Simulation summary

Q: What does DD-r²SCAN give for the Si–Al complex (Si_C–Al_Si) in 4H-CSi [P6_3mc, no. 186] (lowest-energy configuration for each charge state) (remark: not checked against measurements)?
A: The ΔV_rel (q = +1, E_F = E_V) is 14.9 Å³, the ΔV_rel (q = +1, E_F = E_C) is 15.4 Å³, the sensitivity of the defect formation energy to biaxial tensile strain in the (001) plane, charge state +1, electron chemical potential at the VBM is -662 meV/% and the slope of defect formation energy vs. tensile strain, uniaxial stress along [100], charge +1, Fermi level at the valence band edge is -264 meV/%.

Q: What does r²SCAN+rVV10//rev-vdW-DF2 give for H2 on Al-terminated RuAl(100) with 14.9 preadsorbed Al atoms per nm² (1.07 nm² surface supercell) (remark: the same calculation in rev-vdW-DF2 missed its lab check on clean surfaces; the layer is metastable)?
A: The adsorption energy (negative values indicate binding) is -0.06 eV and the ΔΔE_ads vs. clean surface (positive = weaker binding) is -0.02 eV.